First-principles data

r2SCAN meta-GGA predicts that TiIr6Zn5 (space group Immm) has an unscreened Drude plasma frequency ħω_p of 5.06 eV, a minimum unscreened ħω_p over polarizations of 4.26 eV, a lowest plasmon energy of 19.97 eV, a solar-weighted absorptance of an optically thick sample of 41 %, a luminous transmittance of a 10 nm thick film of 24 % and an energy width ΔE of the hyperbolic window of 0.00 eV.
r2SCAN meta-GGA gives Zr8CN2 (space group C2/m) an unscreened Drude plasma frequency ħω_p of 2.15 eV, a minimum unscreened ħω_p over polarizations of 2.08 eV, a lowest plasmon energy of 16.82 eV, a solar-weighted absorptance of an optically thick sample of 46 %, a luminous transmittance of a 10 nm thick film of 26 % and an energy width ΔE of the hyperbolic window of 0.00 eV.
r2SCAN meta-GGA gives Sc6Ir5Al (space group Immm) an unscreened Drude plasma frequency ħω_p of 1.92 eV, a minimum unscreened ħω_p over polarizations of 1.33 eV, a lowest plasmon energy of 13.31 eV, a −Re(ε)/Im(ε) at a wavelength of 633 nm of 0.57, a solar-weighted absorptance of an optically thick sample of 39 % and a luminous transmittance of a 10 nm thick film of 41 %.
r2SCAN meta-GGA predicts that TiRh4Zn2In (space group P4/mmm) has an unscreened Drude plasma frequency ħω_p of 3.65 eV, a minimum unscreened ħω_p over polarizations of 3.56 eV, a lowest plasmon energy of 13.53 eV, a solar-weighted absorptance of an optically thick sample of 45 %, a luminous transmittance of a 10 nm thick film of 17 % and an energy width ΔE of the hyperbolic window of 0.00 eV.